DFT results

At the r²SCAN level, WCr3B2 (space group Fmm2) shows a states at the Fermi level of 0.73 per eV per atom.

According to r2SCAN+rVV10, Ba2CaAg2S4 (space group C2/m, No. 12) has a hole mass (along b) of 0.35 m_e, a hole mass (at 16° from [101]) of 1.6 m_e and a hole mass (at 23° from [10−1]) of 4.0 m_e.

At the r²SCAN level, Ca2Ir3PtSi4 (space group P-4m2, No. 115) shows a reflectance (450 nm) of 45 %, a reflectance (550 nm) of 55 %, a reflectance (633 nm) of 64 % and a reflectance (650 nm) of 64 %.

At the r²SCAN level, ZnGaAsS (space group R3m) shows a mean Bader basin volume (Zn) of 14.5 Å³, a mean Bader basin volume (Ga) of 15.3 Å³, a mean Bader basin volume (As) of 28.3 Å³ and a mean Bader basin volume (S) of 27.0 Å³.

According to r2SCAN+rVV10, AlV2Te4 (space group Fd-3m, No. 227) has a calculated band gap of 0.0 eV.

At the HSE level, double perovskite Sr2LuBiO6 shows a calculated band gap of 3.6 eV.

At the r2SCAN+U level, Mg30MnVO32 (space group P4/mmm, No. 123) shows an electron density of states mass of 0.29 m_e, an effective density of conduction states at 300 K of 3.8e+18 per cm³, a distance to the next conduction band of its spin of 0.89 eV, a distance to the conduction bottom of the other spin of 0.03 eV, a hole density of states mass of 16 m_e and an effective density of valence states at 300 K of 1.5e+21 per cm³.

At the r²SCAN level, AuZn5 (space group P-62m, No. 189) shows a shear modulus of 55.2 GPa, a Young's modulus of 142 GPa, a Poisson ratio of 0.29, a density of 9.99 g/cm³, a hydrostatic bulk modulus of 112 GPa and a universal anisotropy index of 0.09.